Simulation summary

aqueous reaction in which HCl breaks the Sn-O bond of the Sn(CH3)(OH)2-OSn(OH)2CH3 cluster (a model for a tin-oxo metal oxide resist), explicit solvation by 3 extra waters, 1 molar etchant in preassociated form, bond from metal to entering group formed first by PBE0-D3(BJ)/SMD//B3LYP-D4 (remark: this method missed its lab check; includes the metal's uptake of water; the metal may hold too few waters; forms with a further bridge, which can be much lower, were left out) → Gibbs energy of the reactant complex relative to the separated reactants (25 °C) -31.8 kJ/mol, Gibbs energy of the first transition state relative to the separated reactants (Sn-Cl forms and H transfer, 25 °C) -8.6 kJ/mol, Gibbs energy of the intermediate relative to the separated reactants (with the bond whole and a new group other than water on the metal, 25 °C) -59.2 kJ/mol, Gibbs energy of the product complex relative to the separated reactants (25 °C) -44.9 kJ/mol
the aqueous cleavage of the Si-O bond of Si(OSiH3)(OH)F-OSiH3 (a cluster model of SiO2) by F⁻, 3 further explicit waters, etchant at 1 mol/L, associative path by DLPNO-CCSD(T)/CBS//B3LYP-D4 plus ωB97M-V/SMD solvation (remark: this method missed its lab check) → Gibbs energy of the reactant complex relative to the separated reactants (25 °C) 21.8 kJ/mol, Gibbs energy of the first transition state relative to the separated reactants (Si-F forms, 25 °C) 35.2 kJ/mol, Gibbs energy of the intermediate relative to the separated reactants (adduct, 25 °C) 4.5 kJ/mol, Gibbs energy of the second transition state relative to the separated reactants (Si-O breaks, 25 °C) 75.4 kJ/mol, Gibbs energy of the product complex relative to the separated reactants (25 °C) 18.4 kJ/mol
aqueous oxidation of the Si-H bond of Si(OSiH3)(SiH3)(OH)-H (a cluster model of silicon with oxygen) by H2O2, explicit solvation by 3 extra waters, 1 molar etchant, oxidation in more than one elementary step by r²SCAN-D4/SMD//B3LYP-D4 (remark: this method missed its lab check) → Gibbs energy of the reactant complex relative to the separated reactants (25 °C) 21.2 kJ/mol, Gibbs energy of the intermediate relative to the separated reactants (adduct, 25 °C) 47.7 kJ/mol, Gibbs energy of the second transition state relative to the separated reactants (H-O forms, Si-H breaks, O-O breaks and H transfer, 25 °C) 54.6 kJ/mol, Gibbs energy of the product complex relative to the separated reactants (25 °C) -438.3 kJ/mol
cleavage of the Ge–Si bond by aqueous HF2⁻ in the GeH(OH)2-SiH3 cluster model of SiGe, 1 M etchant, +3 explicit H2O, direct reaction, no adduct formed by PBE0-D3(BJ)/SMD//B3LYP-D4 (remark: this method missed its lab check) → Gibbs energy of the reactant complex relative to the separated reactants (25 °C) 15.3 kJ/mol, Gibbs energy of the first transition state relative to the separated reactants (Ge-F forms, Ge-Si breaks and 2 H transfers, 25 °C) 141.6 kJ/mol, Gibbs energy of the intermediate relative to the separated reactants (with the bond broken and a new group on the center, 25 °C) 128.0 kJ/mol, Gibbs energy of the second transition state relative to the separated reactants (3 H transfers, 25 °C) 126.0 kJ/mol, Gibbs energy of the product complex relative to the separated reactants (25 °C) -7.8 kJ/mol
Zn–O bond scission in Zn(OH)(H2O)2–OIn(OH)2(H2O) by the HF2⁻ ion in water (cluster model of In-, Ga-, Zn- or Sn-based oxides like IGZO or ITO), 1 M etchant, 3 more waters treated explicitly, bond from the metal to the incoming group forms first by ωB97M-V/SMD//B3LYP-D4 (remark: this method missed its lab check; includes the metal's uptake of water; the metal may hold too few waters; forms with a further bridge, which can be much lower, were left out) → Gibbs energy of the reactant complex relative to the separated reactants (25 °C) -25.5 kJ/mol, Gibbs energy of the first transition state relative to the separated reactants (Zn-F forms, 25 °C) 1.4 kJ/mol, Gibbs energy of the first intermediate relative to the separated reactants (with the bond whole and a new group other than water on the metal, 25 °C) -38.9 kJ/mol, Gibbs energy of the second transition state relative to the separated reactants (Zn-F forms, 25 °C) -23.9 kJ/mol, Gibbs energy of the second intermediate relative to the separated reactants (with the bond whole and a new group other than water on the metal, 25 °C) -32.3 kJ/mol, Gibbs energy of the third transition state relative to the separated reactants (Zn-O breaks, 25 °C) -2.5 kJ/mol
aqueous cleavage of the Si-Si bond of SiH3-SiH3 (a cluster model of silicon) by water (helped by NH3), explicit solvation by 3 further H2O, 1 mol dm⁻³ etchant, by an associative mechanism by LC-ωPBE-D3(BJ)/SMD//B3LYP-D4 (remark: this method missed its lab check) → Gibbs energy of the reactant complex relative to the separated reactants (25 °C) 27.8 kJ/mol, Gibbs energy of the first transition state relative to the separated reactants (Si-O forms and H transfer, 25 °C) 75.9 kJ/mol, Gibbs energy of the first intermediate relative to the separated reactants (adduct, 25 °C) 71.0 kJ/mol, Gibbs energy of the second transition state relative to the separated reactants (Si-Si breaks, 25 °C) 93.8 kJ/mol, Gibbs energy of the second intermediate relative to the separated reactants (with the bond broken and a new group on the center, 25 °C) 77.9 kJ/mol, Gibbs energy of the third transition state relative to the separated reactants (H transfer, 25 °C) 75.1 kJ/mol
aqueous cleavage of the Ge-O bond of Ge(OH)2F-OSiH3 (a cluster model of SiGe's oxide) by H2O2 (keeping its O-O bond), explicit solvation by 3 further H2O, 1 mol dm⁻³ etchant, by an associative mechanism by ωB97M-V/C-PCM//B3LYP-D4 (remark: this method missed its lab check) → Gibbs energy of the reactant complex relative to the separated reactants (25 °C) 27.7 kJ/mol, Gibbs energy of the first transition state relative to the separated reactants (Ge-O forms and H transfer, 25 °C) 37.0 kJ/mol, Gibbs energy of the first intermediate relative to the separated reactants (adduct, 25 °C) 24.9 kJ/mol, Gibbs energy of the second transition state relative to the separated reactants (H transfer, 25 °C) 40.6 kJ/mol, Gibbs energy of the second intermediate relative to the separated reactants (adduct, 25 °C) 33.7 kJ/mol, Gibbs energy of the third transition state relative to the separated reactants (Ge-O breaks, 25 °C) 45.2 kJ/mol
aqueous cleavage of the Si-O bond of Si(OH)3-OSi(OH)3 (a cluster model of SiO2) by water (helped by NH4⁺), explicit solvation by 3 further H2O, 1 mol dm⁻³ etchant, by an associative mechanism by PBE0-D3(BJ)/SMD//B3LYP-D4 (remark: this method missed its lab check) → Gibbs energy of the reactant complex relative to the separated reactants (25 °C) -1.0 kJ/mol, Gibbs energy of the first intermediate relative to the separated reactants (adduct, 25 °C) 58.8 kJ/mol, Gibbs energy of the second intermediate relative to the separated reactants (adduct, 25 °C) 74.0 kJ/mol, Gibbs energy of the third transition state relative to the separated reactants (H transfer, 25 °C) 78.4 kJ/mol, Gibbs energy of the third intermediate relative to the separated reactants (adduct, 25 °C) 75.6 kJ/mol, Gibbs energy of the fourth transition state relative to the separated reactants (Si-O breaks, 25 °C) 76.6 kJ/mol
aqueous cleavage of the Si-N bond of Si(NH2)-NH at a corner of the cage Si4(NH)6, whose other corners bear H (a cluster model of silicon nitride) by water, associative mechanism, in pure water, 3 extra water molecules treated explicitly by r²SCAN-D4/SMD//B3LYP-D4 (remark: this method missed its lab check) → Gibbs energy of the reactant complex relative to the separated reactants (25 °C) 2.2 kJ/mol, Gibbs energy of the first transition state relative to the separated reactants (Si-O forms and H transfer, 25 °C) 68.4 kJ/mol, Gibbs energy of the intermediate relative to the separated reactants (adduct, 25 °C) 25.8 kJ/mol, Gibbs energy of the second transition state relative to the separated reactants (Si-N breaks, 25 °C) 33.9 kJ/mol, Gibbs energy of the product complex relative to the separated reactants (25 °C) -100.2 kJ/mol
the aqueous cleavage of the Ge-Ge bond of GeH(GeH3)F-GeH3 (a cluster model of germanium) by HF2⁻, 3 further explicit waters, etchant at 1 mol/L, associative path by ωB97M-V/SMD//B3LYP-D4 (remark: this method missed its lab check) → Gibbs energy of the reactant complex relative to the separated reactants (25 °C) 29.5 kJ/mol, Gibbs energy of the first intermediate relative to the separated reactants (adduct, 25 °C) 20.0 kJ/mol, Gibbs energy of the second intermediate relative to the separated reactants (with the bond broken and a new group on the center, 25 °C) 120.4 kJ/mol, Gibbs energy of the third transition state relative to the separated reactants (2 H transfers, 25 °C) 137.5 kJ/mol, Gibbs energy of the product complex relative to the separated reactants (25 °C) -1.4 kJ/mol
the aqueous cleavage of the Si-N bond of Si(OH)2-NH in the ring Si(OH)2NH(SiH2NH) (a cluster model of silicon nitride) by water, 3 further explicit waters, in pure water, associative path by LC-ωPBE-D3(BJ)/SMD//B3LYP-D4 (remark: this method missed its lab check) → Gibbs energy of the reactant complex relative to the separated reactants (25 °C) 14.4 kJ/mol, Gibbs energy of the first transition state relative to the separated reactants (Si-O forms, 25 °C) 46.4 kJ/mol, Gibbs energy of the intermediate relative to the separated reactants (adduct, 25 °C) 32.6 kJ/mol, Gibbs energy of the product complex relative to the separated reactants (25 °C) -92.2 kJ/mol
H3PO4-induced splitting of Ga(OH)2(H2O)-PH2 (GaP model cluster) at its Ga–P bond under aqueous conditions, 1 M etchant, 3 more waters treated explicitly, bond from the metal to the incoming group forms first by LC-ωPBE-D3(BJ)/SMD//B3LYP-D4 (remark: this method missed its lab check; includes the metal's uptake of water; the metal may hold too few waters) → Gibbs energy of the reactant complex relative to the separated reactants (25 °C) -19.6 kJ/mol, Gibbs energy of the first transition state relative to the separated reactants (Ga-O forms, 25 °C) 6.1 kJ/mol, Gibbs energy of the first intermediate relative to the separated reactants (with the bond whole and a new group other than water on the metal, 25 °C) -40.1 kJ/mol, Gibbs energy of the second transition state relative to the separated reactants (2 H transfers, 25 °C) 18.0 kJ/mol, Gibbs energy of the second intermediate relative to the separated reactants (with the bond whole and a new group other than water on the metal, 25 °C) -24.9 kJ/mol, Gibbs energy of the product complex relative to the separated reactants (25 °C) -41.1 kJ/mol